An isolated sheet of MoSe2 (molybdenum selenide) was studied in HSE06, where its EA equals 3.62 eV.

An isolated sheet of Zr2SnPtS8 (zirconium tin platinum sulfide) was studied in rSCAN, where its EA equals 5.58 eV.

Within HSEsol, a sheet of AuHO2 (remark: doubtful) is found to have an EA of 4.63 eV.

Within PBE, a sheet of W3S4Se2 (remark: doubtful) is found to have an EA of 3.50 eV.

Within PBE, a sheet of BiAsSe2Te (remark: doubtful) is found to have an EA of 4.96 eV.

A sheet of W2SSe3 was studied in HSE06@PBE (remark: doubtful), where its EA equals 3.03 eV.

Within PBE, a sheet of Ga4N3Cl3 (remark: doubtful) is found to have an EA of 4.66 eV.

An isolated sheet of WMoS4 (tungsten molybdenum sulfide) was studied in PBE, where its EA equals 5.60 eV.

Within optB86b-vdW, an isolated sheet of WMoSe4 (tungsten molybdenum selenide) (-1.6% in-plane biaxial strain) is found to have an EA of 3.86 eV.

An isolated sheet of WMoSe3Te (in-plane uniaxial ε = -0.75%, ⊥ shortest lattice translation) was studied in PBEsol (remark: doubtful), where its EA equals 3.95 eV.

An isolated sheet of Bi2Te2Se was studied in PBE (remark: doubtful), where its EA equals 4.90 eV.

A sheet of SiP (-2% biaxial strain in its plane) was studied in r2SCAN, where its EA equals 3.83 eV.

Within LDA, an isolated sheet of PtSSe (+4.8% in-plane biaxial strain) (remark: doubtful) is found to have an EA of 5.02 eV.

Within PBE+rVV10L, an isolated sheet of BiTeI (remark: doubtful) is found to have an EA of 4.41 eV.

Within PBEsol, an isolated sheet of HfZrN2Br2 (in-plane uniaxial ε = +3%, ⊥ shortest lattice translation) is found to have an EA of 4.50 eV.

An isolated sheet of In4Te2SeS (-0.75% uniaxial strain along the shortest lattice vector) was studied in HSE06@PBE (remark: doubtful), where its EA equals 4.06 eV.